{"compound": "3C-SiC (F-43m) with Te on 1.56% of the C sites (7.6×10²⁰ cm⁻³)", "system": "periodic array of neutral dopants, at the undoped r2SCAN lattice, no spin-orbit coupling", "method": "HSE06 on r²SCAN geometries", "remark": "not checked against measurements", "M_rms·V_cell for dopant scattering of electrons (q = 1.44 Å⁻¹, states 0.00 eV from E_c) [eV Å³]": 230}
{"compound": "a parallel bilayer of InSe in AbbA BccB stacking", "system": "at +2% biaxial strain, sites lettered from the bottom, anions in capitals", "method": "optB86b-vdW", "remark": "not checked against measurements", "electrostatic potential step Δφ across the slab (vacuum above minus below) [mV]": 2.4, "interlayer shear frequency ω_S in the rigid-layer model [cm⁻¹]": 13.7, "interlayer breathing frequency ω_LB in the rigid-layer model [cm⁻¹]": 23.5, "interlayer electrostatic potential difference (top minus bottom, averaged over each layer's atoms) [mV]": 1.1}
{"compound": "amorphous In-Ga-Zn oxide (In:Ga:Zn = 1:4:1)", "system": "Ga atom (bonded to 5 O; to 6 O without the defect; 3.98 Å from the defect) at an O vacancy holding two H (charge 0; as two H on metals; the missing O was bonded to 3 Ga; nearest metals Ga at 1.8 Å, Ga at 2.0 Å, Ga at 2.4 Å, Ga at 2.8 Å and Zn at 3.2 Å)", "method": "r2SCAN", "remark": "not checked against measurements; a learned potential made the glass; with the core hole its sign may differ", "Ga 1s BE shift (initial state only) vs. mean Ga BE of the defect-free film [eV]": 0.12, "Ga 1s BE shift (initial state only, same atom, defective minus pristine) [eV]": -0.01}
{"compound": "gaseous AlCl2(NH3)", "system": "name: amminedichloroaluminium", "method": "binary-encounter-Bethe (BEB) theory on Hartree-Fock orbitals with an ωB97M-V threshold", "remark": "not checked against measurements", "total electron ionization cross section at 8 eV [Å²]": 0.183, "total electron ionization cross section at 10 eV [Å²]": 0.640, "total electron ionization cross section at 12 eV [Å²]": 1.05, "total electron ionization cross section at 15 eV [Å²]": 2.82, "total electron ionization cross section at 20 eV [Å²]": 5.70, "total electron ionization cross section at 30 eV [Å²]": 9.45}
{"compound": "lanthanum gallium chloride La3Ga4Cl", "space_group": "I4/mcm, tetragonal", "system": "r2SCAN structure", "method": "r²SCAN + spin-orbit coupling", "ballistic conductance per unit area across the (001) plane [×10¹⁵ S/m²]": 0.228, "ballistic conductance per unit area across the (100) plane [×10¹⁵ S/m²]": 0.194, "ballistic conductance per unit area across the (110) plane [×10¹⁵ S/m²]": 0.184, "ballistic conductance per unit area across the (101) plane [×10¹⁵ S/m²]": 0.223, "ballistic conductance per unit area across the (111) plane [×10¹⁵ S/m²]": 0.211}
{"compound": "the reactant complex of the gas-phase reaction HfCl4 + Si(CH3)(OSiH3)3 → Hf(CH3)Cl3 + SiCl(OSiH3)3", "system": "singlet; second reactant: a molecular model of a methyl; surface modeled: a low-k organosilicate", "method": "r²SCAN-D4//ωB97X-D3(BJ)", "remark": "not checked against measurements", "298 K enthalpy referenced to the isolated reactants [kJ mol⁻¹]": -42.6}
{"compound": "diamond cubic silicon", "system": "Zn_Si center, charge -1, spin 1/2, about Cs symmetry, nucleus: Si with 4 Si at 2.36 Å, 7.73 Å from the atom with the most spin, mean of 2 alike", "method": "r²SCAN on HSE06 geometries", "remark": "the isotropic part lacks core polarization", "A_iso(²⁹Si) [MHz]": -6.55, "axial spin-dipolar term b of the ²⁹Si A-tensor (A∥ = a_iso + 2b) [MHz]": -1.76}
{"compound": "short-circuited SrRuO3/BaTiO3/SrRuO3 (001) capacitor with a tetragonal P4mm film and SrO-terminated electrodes", "system": "17 cation planes thick, ending in TiO2, cubic perovskite SrRuO3 strained to fit the film, abrupt single-domain model, with Zr in place of all the outermost cations at its top interface, polarized toward the top interface", "method": "LDA on r²SCAN+rVV10 geometries", "remark": "the same calculation in HSE06 missed its lab check", "φ_Bn at the interface where P points from the electrode into the film [eV]": 0.87, "electron injection barrier at the electrode to which the polarization points [eV]": 0.32, "depth of the valence-band maximum below the electrode Fermi level (P away from the interface) [eV]": 0.89, "depth of the valence-band maximum below the electrode Fermi level (P toward the interface) [eV]": 1.44}
{"compound": "pristine Mo(110)", "system": "reaction nPrCOOH → C4H7O2* + H* (by C-H scission; nPrCOOH = butanoic acid), 1.12 nm² cell, gas at 10 Pa", "method": "transition-state theory on rev-vdW-DF2//r²SCAN+rVV10", "remark": "this method missed its lab check on sticking probabilities; with estimated vibrations", "log k (base 10, k in s⁻¹) for the surface reaction from the adsorbed state at 250 °C": 9.2}
{"compound": "amorphous HfO2 with a surface OH density of 6.7 nm⁻²", "system": "N atom (in C6H18HfN3; bonded to 2 C and Hf; accepting an H bond from O; one of 2 alike) of the adsorbed product of the step O-H* + Hf(NMe2)4 → O-Hf(NMe2)3* + HNMe2, coverage 0.84 per nm²", "method": "r²SCAN+rVV10", "remark": "one small patch, and a learned potential made the glass; the product may have lower forms", "d_min(N–C) [angstrom]": 1.45, "longest N–C bond [angstrom]": 1.46, "bond length d(N-Hf) [angstrom]": 2.15, "d(H···A) of the H-bond accepted from O [angstrom]": 1.73, "z coordinate relative to the highest non-hydrogen atom of the slab without adsorbate [angstrom]": 0.7}
{"compound": "As-doped Si3Ge (P-4m2, 3.12% of Ge sites substituted, 3.8×10²⁰ cm⁻³)", "system": "ordered alloy, periodic array of neutral dopants, at the undoped r2SCAN lattice, no spin-orbit coupling", "method": "HSE06 on r²SCAN geometries", "remark": "not checked against measurements", "shift of the valence band maximum on doping, referenced to the host atomic cores [eV]": -0.025, "valence-band-edge spectral weight after doping [%]": 99, "percentage contribution of arsenic to the valence band maximum (VBM) [%]": 0.6, "ΔE_CBM (doped minus undoped, host cores aligned) [eV]": -0.110, "band-unfolding weight of the CBM state [%]": 90, "As contribution to the conduction band minimum [%]": 6.0}
{"compound": "O vacancy in amorphous In–Zn–O with a cation ratio In:Zn of 1:1", "system": "162-atom sample no. 3", "method": "HSE06 (relaxed in HSE06)", "remark": "a learned potential made the glass; not checked against measurements", "percolation threshold energy for long-range hopping above the most stable site, charge state +2 [eV]": 1.03}
{"compound": "the gas-phase dissociation Mn(CO) → Mn + CO", "method": "B2GP-PLYP-D3(BJ)//ωB97X-D3(BJ)", "remark": "not checked against measurements", "bond dissociation energy (BDE) at 0 K [eV]": 0.01}
{"compound": "the reaction Rh(acac)(CO)2* + O* → Rh(acac)(CO)* + CO2* on Rh(111) precovered with 7.6 O per nm²", "system": "1.57 nm² cell, acac: acetylacetonate", "method": "rev-vdW-DF2", "remark": "the layer rearranges into a higher form than its reference, and a lower one may exist; the search may have missed a lower arrangement of the layer; the barrier may be too low, as DFT didn't follow the whole path; DFT didn't follow the whole path", "rhodium-carbon distance in the activated complex (bond being broken) [angstrom]": 1.96, "length of the forming C-O bond in the transition state [angstrom]": 1.68, "ν‡ (magnitude of the imaginary frequency, fixed slab) [cm⁻¹]": 397, "q_Bader(ads) at the TS [e]": -0.52, "ΔZPE‡ (forward) [eV]": -0.04}
{"compound": "SiCl4 adsorbate on a bare β-Si3N4(0001) slab", "system": "coverage 0.67 per nm², intact", "method": "RPBE-D3//r²SCAN+rVV10", "remark": "not checked against measurements; the surface is metastable, as it has a lower form; at best metastable, as a reacted form is lower in r2SCAN+rVV10", "energy of adsorption, negative when adsorption is favorable [eV]": -2.29}
{"compound": "the reaction Ti(C2H5)CpCl2* + H* → TiCpCl2* + C2H6* on Al-terminated γ-TiAl(110)", "method": "rev-vdW-DF2", "remark": "this method puts whole depositions too far uphill", "ΔE of reaction with adsorbates at infinite separation [eV]": -0.76}
{"compound": "a single Ir adatom on bare TiC(100)", "method": "r²SCAN+rVV10", "shortest adatom–C bond length at the global-minimum site [angstrom]": 2.04, "z_ad − z_top(clean) at the lowest-energy site [angstrom]": 1.58, "Bader partial charge at the energetically preferred site [e]": -0.14, "abs(m_s) of the adatom from Hirshfeld partitioning, lowest-energy adsorption site [Bohr magnetons]": 0.00}
{"compound": "vapor-phase conversion of SiH3N(CH3)2 and SiCl4 into SiH2ClN(CH3)2 and SiHCl3 by exchange of ligands", "method": "ωB97X-D3(BJ)", "entropy change from separated reactants to the transition state on the singlet potential energy surface at 298 K and 1 bar [J/(mol K)]": -172.9, "change in zero-point energy on going from the free reactants to the singlet transition state [kJ mol⁻¹]": 8.6}
{"compound": "dissociative electron ionisation of an isolated GaBr3(C2H4) molecule into GaBr2(C2H4)⁺, atomic bromine and 2 outgoing electrons", "method": "r²SCAN-D4//ωB97X-D3(BJ)", "remark": "not checked against measurements", "thermochemical threshold at 0 K [eV]": 10.49}
{"compound": "methylated amorphous SiO2 (a model of SiOCH), with 2.8 Si-CH3 and 1.4 OH per nm², carrying the product of O-H* + Ru(C6H6)(chd) → O-Ru(C6H6)(chd·H)*", "system": "reaction Ru(C6H6)(chd·H)* + H2 → RuH(C6H6)(chd·H)* + H* (with that H on an atom that held the fragment), 1.45 nm² cell", "method": "optB88-vdW//r²SCAN+rVV10", "remark": "not checked against measurements; a lower path may exist; one patch of a glass that a learned potential made; the slab may have a lower form", "surface reaction barrier starting from the adsorbed state [eV]": 1.26, "saddle-point energy relative to the isolated reactants [eV]": 1.16}
{"compound": "amorphous Ga2O3", "system": "Ga atom (bonded to 5 O at 1.87 to 2.17 Å), defect-free, quenched sample 4", "method": "LAK on r²SCAN geometries", "remark": "such values missed their lab check; a learned potential made the glass", "nuclear quadrupole coupling constant C_Q of ⁷¹Ga [MHz]": -20.0}
{"compound": "amorphous InGaZnO4 generated with a cooling rate of 270 K/ps", "system": "O atom (bonded to 2 In and 1 Ga; 3.27 Å from the defect) at interstitial H (charge +1; as a hydroxyl; nearest metals Zn at 2.4 Å, Zn at 2.6 Å, In at 2.7 Å, Ga at 3.0 Å and In at 3.0 Å)", "method": "HSE06 on r²SCAN geometries", "remark": "such values missed their lab check; a learned potential made the glass; includes a lasting rearrangement of the glass", "¹⁷O quadrupole coupling C_Q (eQV_zz/h) [MHz]": 4.72}
{"compound": "ion-pair dissociation of gaseous AuF into Au⁺ and F⁻ by electron impact", "method": "r²SCAN-D4//ωB97X-D3(BJ)", "remark": "not checked against measurements", "thermochemical threshold at 0 K [eV]": 9.47}
{"compound": "Ge(001)-(2×1):H surface, apart from the reacting sites", "system": "reaction Si2H6(g) → SiH3* + SiH3* (dissociative adsorption; SiH3 goes to the Ge atom and SiH3 to the Si atom) at the two atoms of one dimer (bare Ge and bare Si), 2.56 nm² cell", "method": "r²SCAN+rVV10", "transition-state interatomic distance of the Si–Ge bond made in the reaction [angstrom]": 2.61, "TS distance between the two Si atoms that become bonded [angstrom]": 2.48, "TS bond length of the Si–Si bond that is cleaved [angstrom]": 2.48, "lower-bound estimate of the transition structure's imaginary frequency [cm⁻¹]": 150}
{"compound": "amorphous Ta2O5 with 4.7 OH per nm²", "system": "reaction O-H* + Hf(NMe2)4 → O-Hf(NMe2)3* + HNMe2 (Hf(NMe2)4 = tetrakis(dimethylamido)hafnium) at a full inhibitor layer of butylphosphonic acid (bound by BuPO3H2 + OH* → PC4H10O3* + H2O; 4.7 per nm²), less one molecule per cell,, 1.27 nm² cell, gas at 10 Pa", "method": "transition-state theory on optB88-vdW//r²SCAN+rVV10", "remark": "not checked against measurements; a lower path may exist; from a constrained structure, not a true saddle; one patch of a glass that a learned potential made; the final products' energy is unknown; the reference layer relaxed to a lower form; the slab has a lower form; with estimated vibrations", "log10 of the site-normalised net rate (s⁻¹) at 150 °C, parallel reactions not considered": -53.3, "log10 of the site-normalised net rate (s⁻¹) at 250 °C, parallel reactions not considered": -44.0, "log10 of the site-normalised net rate (s⁻¹) at 350 °C, parallel reactions not considered": -37.6}
{"compound": "gaseous TaCl3(OH)", "system": "name: trichloro(hydroxo)tantalum", "method": "binary-encounter-Bethe (BEB) theory on Hartree-Fock orbitals with an ωB97M-V threshold", "remark": "not checked against measurements; Hartree-Fock's electronic state may differ from DFT's", "σ_max (total electron-impact ionization) [Å²]": 14.7, "electron ionization (EI) cross-section peak energy [eV]": 75}
{"compound": "amorphous Ga-Zn-O with Ga:Zn = 1:2", "system": "O atom (bonded to 3 Zn; 3.43 Å from the defect) at an O vacancy (charge +2; the missing O was bonded to 1 Ga and 2 Zn; nearest metals Zn at 2.1 Å, Ga at 2.5 Å, Zn at 2.5 Å, Ga at 2.6 Å and Ga at 3.7 Å)", "method": "r2SCAN", "remark": "such values missed their lab check; a learned potential made the glass; the sign means little, as η is near 1", "¹⁷O quadrupole coupling C_Q (eQV_zz/h) [MHz]": -3.29, "η (EFG)": 0.99}
{"compound": "pair of neutral Sr and Hf atoms in vacuum", "system": "lowest electronic state found, relative to the separate atoms", "method": "scalar-relativistic ωB97M-V", "remark": "not checked against measurements; lacks spin-orbit coupling, which matters here", "pair interaction energy at an interatomic distance of 1.1 Å [eV]": 145.9, "pair interaction energy at an interatomic distance of 1.2 Å [eV]": 96.86, "pair interaction energy at an interatomic distance of 1.3 Å [eV]": 64.72, "pair interaction energy at an interatomic distance of 1.4 Å [eV]": 43.79, "pair interaction energy at an interatomic distance of 1.5 Å [eV]": 29.90, "pair interaction energy at an interatomic distance of 1.6 Å [eV]": 20.58}
{"compound": "gas-phase dissociation PdCpF⁺ → PdF + Cp⁺", "method": "ωB97M-V//ωB97X-D3(BJ)", "remark": "not checked against measurements", "fragmentation energy at 0 K [eV]": 2.46}
{"compound": "layered hexagonal GaN with buckling suppressed by constraint", "system": "clamped to the wurtzite phase's (0001) plane at +1% biaxial strain", "method": "HSE06 on r²SCAN+rVV10 geometries", "remark": "this method missed its lab check", "calculated energy gap [eV]": 3.1}
{"compound": "hydrogenated amorphous carbon (a-C:H) with 36% H (modelled as C96H54)", "system": "one Ne atom", "method": "transition-state theory on r²SCAN+rVV10", "remark": "not checked against measurements; the glass is a bond-switching model; uncertain by an order of magnitude or more; a real film may be far more permeable", "dilute-gas permeability at 25 °C (log10 of the value in mol/(m s Pa), median of 5 cells)": -26.9, "dilute-gas permeability at 200 °C (log10 of the value in mol/(m s Pa), median of 5 cells)": -21.9, "dilute-gas permeability at 400 °C (log10 of the value in mol/(m s Pa), median of 5 cells)": -19.4}
{"compound": "amorphous In-Ga-Zn oxide (In:Ga:Zn = 2:1:1)", "system": "O atom (bonded to 1 In, 1 Ga and 1 Zn; 3.98 Å from the defect) at an O vacancy (charge +2; the missing O was bonded to 2 In and 2 Zn; nearest metals Zn at 1.8 Å, Zn at 2.1 Å, In at 2.3 Å, In at 2.7 Å and Ga at 3.3 Å)", "method": "HSE06 on r²SCAN geometries", "remark": "such values missed their lab check; a learned potential made the glass; includes a lasting rearrangement of the glass", "¹⁷O quadrupole coupling C_Q (eQV_zz/h) [MHz]": 4.43}